| formula | symmetry | theory | ⟨q_Bader⟩(Ti) [e] | ⟨q_Bader⟩(Pt) [e] | ⟨q_Bader⟩(Zn) [e] |
|---|---|---|---|---|---|
| Ti11Pt4Zn9 | Cmmm | r2SCAN | 1.23 | -1.74 | -0.73 |